Computed values

[r2SCAN] ZrN in Fm-3m, #225, in compression along [110], other stresses relaxed (remark: past the first instability in r2SCAN): distance between the Zr-N neighbours that the load stretches most (at 30% compressive strain) = 2.353 Å